Simulation summary

formula, space group, system, functional, formation energy [eV per atom]
Cs2PbPdCl6, I4/mmm, no spin, r2SCAN+rVV10, -1.58
Tl2RaBaO5, Cc, -, DFT (r2SCAN), -1.73
Sr3Au8Sn3, C2/m, -, DFT (r2SCAN), -0.59
CsCu2Br3, Cmcm, -, r2SCAN+rVV10, -0.90
tetragonal GaNb5Zr4, P4mm, -, DFT (PBE), -0.09
MnOF2, C2/c, -, r2SCAN+U, -2.10
tetragonal CdTlNaTe2, I-4m2, -, r2SCAN+rVV10, -0.57
trigonal Lu3SbF12, P3m1, -, DFT (r2SCAN), -3.82
rhombohedral EuSO4 (europium(II) sulfate), R3m, -, r2SCAN+rVV10, -2.32
CoNi7, P4/mmm, -, DFT (r2SCAN), 0.00
tetragonal ZnGe2P2, I41/amd, -, DFT (r2SCAN), -0.18
ScZnGa, Pnma, -, DFT (r2SCAN), -0.58
tetragonal CuPtNdGe2, P4/nmm, -, DFT (PBE), -0.73
MnSb2Te4, R-3m, -, DFT (PBE), -0.11
rhombohedral TiMn2MgO6, R3, -, r2SCAN+U, -2.60
trigonal CdAgNaSe2, P3m1, -, DFT (r2SCAN), -0.74